AlN(0001) slab with a mixed top termination of 75% Al–NH2 and 25% Al–NH3, F atom (in C4HF5; bonded to C; F-C 1.32 Å; one of 2 alike) of reacted hexafluorobutadiene (split into C4HF5 (with H from the slab, on N) and F (with no bond to the surface)), adsorption density 1.00 nm⁻² | HSE06 ΔSCF on r²SCAN+rVV10 geometries (remark: its lab check passed, but had no case like this; the slab has an unscreened polarization field; the slab's own field lowers the top's lines by roughly 0.55 eV against the substrate's; other products may be lower) | F 1s core-level binding energy (CLBE, from the surface's pre-adsorption vacuum level, aligned to one measured peak): 691.91 eV
monoclinic hafnium dioxide, vacancy-Ti pair (Vac_O–Ti_Hf), charge +1, spin 1/2, on the O site with 3 Hf at a mean 2.08 Å, about C1 symmetry, nucleus: Hf with 6 O at 2.00 to 2.21 Å, 3.56 Å from the atom with the most spin | hybrid DFT (HSE06) (remark: hardly checked against measurements for such a metal; the isotropic part lacks core polarization) | ¹⁷⁷Hf Fermi contact hyperfine interaction: -5.07 MHz | dipolar ¹⁷⁷Hf hyperfine coupling constant T (A∥ = a_iso + 2T): 0.87 MHz
polar Pca2₁ orthorhombic ZrO2, epitaxially strained to the (111) plane of the polar phase at 0% biaxial strain, in its own lowest-energy orientation | r²SCAN+rVV10 (remark: not checked against measurements) | min(apc, bpc, cpc): 5.061 Å | intermediate pseudo-cubic cell parameter: 5.083 Å | longest edge of the pseudocubic cell: 5.271 Å
gas-phase electron-impact dissociative ionization e + MoO2Br → MoO2⁺ + Br + 2e | r²SCAN-D4//ωB97X-D3(BJ) (remark: not checked against measurements) | thermodynamic energy threshold E_thr at 0 K: 12.68 eV
pair of bare W(110) and, as its reference, amorphous SiO2 with 4.1 OH/nm², initial uptake of HfCl4 after the inhibitor HCOOH (100 Pa; a layer with a one-molecule gap in each cell wherever it stays), P_prec = 10 Pa | transition-state theory on r²SCAN+rVV10 (no better than guessing on published processes) (remark: this method missed its lab check on sticking probabilities; first steps on ideal surfaces, not a film's selectivity; one patch of a glass that a learned potential made; the limits are for a further step that takes 1 s or no time; the slab has a lower form; this approach missed its lab check on selectivity; uptake on SiO2 may be too low; uptake on W(110) is rough) | log10 uptake-rate ratio, W(110) over SiO2, at 250 °C (lower bound): -9.7 | log10(uptake rate on W(110) / uptake rate on SiO2) at 250 °C, upper limit: 0.0
gas-phase reaction GeH3(iPr) → GeH4 + propene | PBE0-D3(BJ) (remark: not checked against measurements) | enthalpy change of the reaction at 298 K: 108.3 kJ/mol | reaction entropy at 298 K and 1 bar: 143 J/(mol K)
silicon, F-B pair (F_i–B_Si), charge 0, atom: B with 4 Si at 2.01 to 2.09 Å, part of the defect | PBEsol ΔSCF on r²SCAN geometries (remark: such values missed their lab check, which had only other elements; one k-point can split like atoms by about 0.3 eV) | B 1s BE shift referenced to the boron-on-silicon defect with charge -1: 0.24 eV
amorphous In-Ga-Zn oxide (In:Ga:Zn = 1:1:2), In atom (neighbours O at 2.09, 2.16, 2.19, 2.25, 2.27 and 2.29 Å; nearest metal Zn at 3.01 Å; 4.41 Å from the defect) at an O vacancy (charge +1; the missing O was bonded to 1 Ga and 3 Zn; nearest metals Ga at 1.8 Å, Zn at 2.1 Å, Zn at 2.2 Å, Zn at 2.2 Å and In at 2.9 Å) | LAK on r²SCAN geometries (remark: a learned potential made the glass; it may ionize in a larger cell; this form is never the stable one in HSE06) | s contribution to the local spin moment in the PAW sphere: 0.003 electrons | np↑ − np↓ within the atomic PAW sphere: 0.000 electrons | d contribution to the atomic spin moment inside the PAW sphere: 0.000 electrons
the aqueous cleavage of the Si-N bond of Si(NH2)3-NHSiH3 (a cluster model of silicon nitride) by water (helped by acetic acid), 3 further explicit waters, etchant at 1 mol/L, associative path | LC-ωPBE-D3(BJ)/SMD//B3LYP-D4 (remark: this method missed its lab check; the change with temperature is unreliable; ωB97M-V's Si-N barriers are far below those from measured etch rates) | log10 of the pseudo-first-order Eyring rate constant per bond in s⁻¹ at 80 °C and 1 mol/L etchant: 8.3
O at the (10-11)[1-210] symmetric tilt grain boundary in hcp Ru, interstitial, 2.53 solute atoms per nm² | LAK + Landauer transport (remark: the same calculation in r2SCAN missed its lab check on pure metals' clean boundaries; may not be converged) | solute-induced increase in specific grain boundary resistance: 0.226 fΩ m² | RA: 0.514 fΩ m² | mean electron reflectivity: 45.6 % | area-normalised Landauer conductance, G/A: 0.8866 ×10¹⁵ S/m²
one N atom replacing one O atom in amorphous In-Zn oxide (In:Zn atomic ratio 1:3), on the O site with neighbors In (2.08 Å), In (2.11 Å), Zn (2.15 Å) and In (2.35 Å) in the pristine host | HISS (remark: a learned potential made the glass; not checked against measurements, and a related check on crystals missed; one site in one model) | (+1/−1) CTL below the CBM: 0.34 eV | (+1/−1) CTL above the VBM: 2.68 eV
a regular Ga-O bond near the interface of amorphous HfO2 on amorphous InGaZn4O7, 2.1 Å into the amorphous InGaZn4O7 from interface 1, total charge 0, reaction: Ga-O + H2 → Ga-H + H-O | HISS + transition-state theory with a kT/h prefactor (remark: one path at one site in one model; the products have a lower arrangement; not checked against measurements) | zero-point-corrected log10 of the reverse reaction rate in s⁻¹ at 125 °C: 7.8 | zero-point-corrected log10 of the reverse reaction rate in s⁻¹ at 400 °C: 10.1
bare β-Ga2O3(010), reaction Ga(HCOO)3* + 3 H* (on O) → Ga vacancy holding 3 H + Ga(HCOO)3(g) at a top Ga atom (originally bonded to 3 O), 1.37 nm² cell | ωB97M-V//r²SCAN+rVV10 (remark: not checked against measurements; a state may be metastable; the surface is metastable, as it has a lower form) | desorption energy (E_des) of the etch product: 5.01 eV
amorphous InGaZnO4 of low density (5.24 g/cm³), O atom (bonded to 2 Ga and 1 Zn at 1.83 to 1.95 Å), defect-free, quenched sample 3 | r²SCAN with semicore states (remark: such values missed their lab check; a learned potential made the glass) | oxygen-17 quadrupolar coupling C_Q: 3.86 MHz
elemental silver [#225], pure shear stress on the (111) plane in the [11-2] direction | RPBE (remark: the same calculation in r2SCAN missed its lab check; so low a stress is rough, and there may be a later peak) | ideal shear strength (first maximum of the true stress): 1.03 GPa
the transition state of the gas-phase reaction Ru(EtCp)(dmpd) + Si(OH)4 → Ru(OSi(OH)3)(EtCp) + Hdmpd, singlet path; second reactant: a molecular model of a silanol, in a model with no Si-H; surface modeled: silica; Hdmpd: 2,4-dimethyl-1,3-pentadiene, dmpd: 2,4-dimethylpentadienyl | ωB97X-D3(BJ) | r_Ru–C (breaking bond): 2.12 Å | Ru-C Mayer bond order (breaking bond): 1.93 | r_H–O (breaking bond): 1.22 Å | H-O Mayer bond order (breaking bond): 0.38 | length of the forming Ru–O bond: 2.14 Å | forming-bond Ru-O Mayer BO: 0.32
amorphous indium gallium zinc oxide with an atomic ratio of In:Ga:Zn = 1:2:1, hydroxyl's O at interstitial H (charge +1) | HSE06 ΔSCF on r²SCAN geometries (remark: a learned potential made the glass; some sites include a lasting rearrangement of the glass) | intersite spread in the chemical shift of the O 1s photoelectron binding energy (1σ, 15 sites): 0.47 eV
gas-phase dissociation NiCpF⁻ → NiF + Cp⁻ | ωB97M-V//ωB97X-D3(BJ) (remark: not checked against measurements; the double hybrid and the other functionals disagree) | dissociation energy (T = 0 K): 3.00 eV
gas-phase reaction AsH3 + HF → AsH2F + H2 | ωB97M(2)//PBE0-D3(BJ) (remark: not checked against measurements; the barrier from the reactants' complex may be much higher) | enthalpy of activation, ΔH‡, at T = 298 K for a single step, with separated reactants as the zero of enthalpy: 230.6 kJ/mol
RuH(PF3)2 adsorbed on Ru/Si-terminated CsCl-type RuSi(110) | optB88-vdW//rev-vdW-DF2 (remark: the same calculation in rev-vdW-DF2 missed its lab check) | E_f (vs. Ru(s), HF(g), PH3(g), H2(g)): -5.29 eV
the gas-phase dissociative electron attachment e⁻ + MgCp(SMe) → MgCp⁻ + SMe | r²SCAN-D4//ωB97X-D3(BJ) (remark: not checked against measurements) | thermodynamic energy threshold E_thr at 0 K: 2.38 eV
gas-phase dissociative ionization e⁻ + Mo(cod)(CO)3 → Mo(cod)(CO)2⁺ + CO + 2 e⁻, cod: 1,5-cyclooctadiene | PBE0-D3(BJ)//ωB97X-D3(BJ) (remark: not checked against measurements) | thermodynamic energy threshold E_thr at 0 K: 8.42 eV
4H-SiC [P63mc], Si on C's site next to vanadium (V, which isn't a vacancy) on Si's site, 4H polytype, charge +2, Cs symmetry, local vibrational mode: the 2nd highest of 5, mostly of atoms other than the defect's Si, in a phonon gap | DFT (r2SCAN) (remark: its lab check passed, but had no case like this) | isotopic shift Δν in the harmonic approximation (³⁰Si relative to ²⁸Si at the Si atom of the defect): -0.8 cm-1
otherwise clean 2×1 surface of fully strained Si0.5Ge0.5(001) on Si, in-plane strain −2.0%, reaction PH* → P* + H* (decomposition of an adsorbed fragment; the group's H moves to a surface Ge atom that is bonded to its site) bridging neighbouring atoms of two dimers in one row (Si and Si), surface cell area 2.36 nm² | r²SCAN+rVV10 (remark: one random arrangement of the alloy; the reference surface relaxed to a lower form) | zero-point energy difference between transition state and initial state: -0.08 eV | zero-point energy correction to the reaction energy: -0.01 eV